Simulation summary

Formula & Case & Theory & Remark & Result \\
\hline
bare Ru(0001) & reaction RuCpEt(CO)2 → Ru(C5H5)Et(CO)* + CO* (RuCpEt(CO)2 = dicarbonyl(cyclopentadienyl)(ethyl)ruthenium) at a full inhibitor layer of (dimethylamino)trimethylsilane (bound by SiMe3(NMe2) → SiC5H14N* + ½ H2; 1.9 per nm²), 1.57 nm² cell & r2SCAN+rVV10 & not checked against measurements; the inhibitors move aside, over an unknown barrier & reaction energy (from the separated reactants to the adsorbed products) -2.36 eV \\
SiHF₃* → SiF₃* + H* on Mo(110) & - & optB88-vdW//rev-vdW-DF2 & not checked against measurements & reaction energy (each species adsorbed separately) -1.52 eV \\